{"formula": "Sr₂SiGeO₆", "sg": "P2₁", "case": "on the lattice of Ba2SiGeO6", "xc": "GW (G0W0 from r2SCAN)", "calculated smallest direct gap [eV]": 6.258}
{"formula": "ScKTe₂", "sg": "P4̄2₁m", "xc": "DD-r2SCANH", "calculated smallest direct gap [eV]": 1.707}
{"formula": "Al₅NP₄", "sg": "Imm2", "xc": "vdW-DF3-opt1", "calculated smallest direct gap [eV]": 0.561}
{"formula": "Sb₂SO₆", "sg": "C2/c", "case": "-1.5% biaxial strain in the (010) plane", "xc": "PBEsol+D3(BJ)", "calculated smallest direct gap [eV]": 3.114}
{"formula": "SrClBr", "sg": "R-3m", "case": "+1% biaxial strain in the (11-20) plane, other dimensions held", "xc": "DFT (r2SCAN)", "calculated smallest direct gap [eV]": 5.459}
{"formula": "CsLiPdF6", "sg": "P312", "xc": "hybrid DFT (HSE06)", "calculated smallest direct gap [eV]": 4.576}
{"formula": "Rb2AcYS4", "sg": "P2/m", "xc": "DFT-PBEsol", "calculated smallest direct gap [eV]": 2.345}
{"formula": "RbPdO₆Br", "sg": "P312", "xc": "r2SCAN+D3(BJ)-ATM", "calculated smallest direct gap [eV]": 1.953}
{"formula": "Rb₂TeCl₄I₂", "sg": "I4/mmm", "case": "at 4.5 GPa", "xc": "TASK", "calculated smallest direct gap [eV]": 2.561}
{"formula": "YPSe4", "sg": "P-1", "xc": "HSE06+D3", "calculated smallest direct gap [eV]": 2.281}
{"formula": "Cd₆SeTe₅", "sg": "R3", "xc": "PBEsol+D3(BJ)", "calculated smallest direct gap [eV]": 0.483}
{"formula": "Cd₄HgSTe₄", "sg": "R3m", "xc": "hybrid DFT (HSE06)", "calculated smallest direct gap [eV]": 0.731, "hole mass (harmonic mean over directions) [m_e]": 0.195}